DFT results

According to RPBE on rescaled r2SCAN geometries, a free-standing 0.71 nm thick (111) film of Al3Sc (Pm-3m) (3 atomic layers, with 3.5 H atoms/nm² adsorbed in an ordered layer on the top face, 300 K, current along [10-1]) (remark: not checked against measurements; for the clean film: very sensitive to the Fermi level) has a ballistic conductance ratio G/G_clean (same crystallographic direction) of 1.18.